DFT results

formation of Al(CH₃CH(CH₂)CH₃)* and Cl* from Al(CH₃CH(CH₂)CH₃)Cl* on the IrAl(110) surface terminated by aluminum and iridium
functional: rev-vdW-DF2
remark: this method puts whole depositions too far uphill
energy change of the surface reaction, each species adsorbed on its own: 0.13 eV

amorphous Al₂O₃ with 7.2×10¹⁴ OH/cm², reaction Mo(MeCp)(CO)2(NO) → Mo(MeCp)(CO)(NO)* + CO (Mo(MeCp)(CO)2(NO) = dicarbonyl(methylcyclopentadienyl)(nitrosyl)molybdenum) at a full inhibitor layer of (dimethylamino)trimethylsilane (bound by SiMe3(NMe2) + H* → SiC3H9* + C2H7N; 2.7 per nm²), less one molecule per cell,, A = 1.11 nm² per cell
functional: HSE06-D3(BJ)//r²SCAN+rVV10
remark: not checked against measurements; one patch of a glass that a learned potential made; the slab has a lower form
reaction energy to the adsorbed products, relative to the separated reactants: -0.63 eV
ΔE, separated reactants → separated products: -0.23 eV

Ru(101̄1) surface step *Ru(acac)2 → *Ru(CH₃C(O)CHC(CH₂)O)(acac) + *H, acac: acetylacetonate
functional: RPBE//rev-vdW-DF2
remark: this method puts whole depositions too far uphill
energy change of the surface reaction, each species adsorbed on its own: -0.39 eV

otherwise bare Si(001)-(2×1), reaction SiH3* → SiH2* + H* (decomposition of an adsorbed fragment; the group's H moves to a surface Si atom that is three or more bonds from its site, and its Si atom bonds to a surface Ge atom that is bonded to its site) at the two atoms of one dimer (Si-SiH3 and Ge-H), A = 2.36 nm² per surface cell
functional: rev-vdW-DF2//r²SCAN+rVV10
remark: not checked against measurements; a bare dimer is flat rather than buckled in some state
energy of the products relative to the reactants: 0.27 eV
reaction energy to the product, at the best site found: -0.76 eV

CH₃OH* → CH₂OH* + H* on Rh(111) precovered with 9.9 CO/nm², in-plane cell area 1.01 nm²
functional: RPBE//rev-vdW-DF2
remark: not checked against measurements
energy change of the surface reaction, each species adsorbed on its own: 0.74 eV

clean tungsten (110) surface, reaction Hf(NMe2)4 → C8H23HfN4* + H* (by C-H scission; Hf(NMe2)4 = tetrakis(dimethylamido)hafnium) at a full inhibitor layer of 1-hexyne (bound by BuCCH → C6H9* + ½ H2; 5.4 per nm²), less one molecule per cell,, A = 1.48 nm² per cell
functional: rev-vdW-DF2//r²SCAN+rVV10
remark: not checked against measurements; a product has no bond to the surface, and might desorb
reaction energy to the adsorbed products, relative to the separated reactants: 0.44 eV

Si(100)-(2×1):H with one H on each dimer atom, etch step (*Ge)2(*SiH)SiH + F2(g) → (*Ge)2SiHF + *SiHF (F2 breaking the Si-Si dimer bond; Ge in place of two of the site's Si neighbours), surface area of 1.18 nm² per cell
functional: HSE06-D3(BJ)//r²SCAN+rVV10
remark: not checked against measurements
ΔE from the separated reactants to the product: -7.73 eV
minimum ΔE_rxn over the sites sampled (separated reactants → product): -7.79 eV

amorphous SiO₂ with 4.1×10¹⁴ OH/cm², reaction O-H* + HfCl4 → O-HfCl3* + HCl at a full inhibitor layer of trimethoxy(propyl)silane (bound by Si(nPr)(OMe)3 + H* → SiC5H13O2* + CH4O; 2.8 per nm²), less one molecule per cell,, A = 1.45 nm² per cell
functional: rev-vdW-DF2//r²SCAN+rVV10
remark: not checked against measurements; one patch of a glass that a learned potential made; the separated products may be too high; the slab has a lower form
ΔE, separated reactants → separated products: -0.67 eV

dissociation of adsorbed SiHF₂ into adsorbed SiHF and F on Mo(321)
functional: r²SCAN+rVV10//rev-vdW-DF2
remark: not checked against measurements
energy change of the surface reaction, each species adsorbed on its own: -0.71 eV

formation of cyclo[CH₂CH₂CH₂CH₂CHCH]* and H* from cyclo[CH₂CH₂CH₂CH₂CH₂CH]* on the Cu(111) facet
functional: RPBE//rev-vdW-DF2
remark: not checked against measurements
energy change of the surface reaction, each species adsorbed on its own: -0.14 eV

adsorbate-free m-HfO₂(1̄11), etch step *Hf + *OH + HCl(g) → *Hf-Cl + H2O(g) (HCl turning OH into H2O; once the site has reacted with 1 HCl), surface area of 1.31 nm² per cell
functional: RPBE//r²SCAN+rVV10
remark: not checked against measurements; other bonds change too
E_rxn, isolated reactants to isolated products: 0.01 eV
minimum ΔE_rxn over the sites sampled (separated reactants → separated products): -0.02 eV
ΔE_des of the gaseous product: 0.19 eV

TiN(111) surface with a full O monolayer at bulk-continuation N sites, one in three O present as O-H, reaction O-H* + HfCpCl3 → O-Hf(C5H5)Cl2* + HCl (HfCpCl3 = trichloro(cyclopentadienyl)hafnium), A = 0.93 nm² per cell
functional: RPBE//r²SCAN+rVV10
remark: not checked against measurements; other bonds change too
reaction energy to the adsorbed products, relative to the separated reactants: 0.86 eV
ΔE, separated reactants → separated products: 0.74 eV
energy required to desorb the gaseous product: -0.12 eV

clean Si(001)-2×1, with its top layer of Ge, reaction C (second layer) + Ge (top layer) → C (top layer) + Ge (second layer) (direct exchange between the top two layers; the two bonded atoms swap places directly, with no adatom or vacancy to help), 2.36 nm² cell
functional: rev-vdW-DF2//r²SCAN+rVV10
remark: not checked against measurements
energy of the products relative to the reactants: 0.31 eV

β-Si₃N₄(0001) surface with 6.0 NH₂ and 6.0 NH groups per nm², etch step (*N)2SiF2 + FNO(g) → (*N)SiF3 + *N(NO) (FNO breaking the Si-N back bond; once the site has reacted with 1 HF; the site also has a dative bond to *NH2), surface area of 1.50 nm² per cell
functional: r²SCAN+rVV10
remark: not checked against measurements; other bonds change too
minimum ΔE_rxn over the sites sampled (separated reactants → product): -0.90 eV

surface dissociation step B2(ad) → 2 B(ad) on iridium(111)
functional: r²SCAN+rVV10//rev-vdW-DF2
remark: not checked against measurements
energy change of the surface reaction, each species adsorbed on its own: -0.21 eV

NH₃(a) + O(a) → NH₂(a) + OH(a) on tetragonal MoSi₂(112) (Si-terminated)
functional: RPBE//rev-vdW-DF2
remark: not checked against measurements
energy change of the surface reaction, each species adsorbed on its own: -0.74 eV

CHNH₂_ad → CNH₂_ad + H_ad on TiSi₂(021) (C49 phase, Si termination, axes b > c > a)
functional: rev-vdW-DF2
remark: not checked against measurements
energy change of the surface reaction, each species adsorbed on its own: 0.16 eV

the reaction Ta(NH)I5* + H* → Ta(NH)I4* + HI* on N-terminated ε-TaN(10-11)
functional: rev-vdW-DF2
remark: this method puts whole depositions too far uphill; a pose with a barely broken bond is lower
energy change of the surface reaction, each species adsorbed on its own: -1.43 eV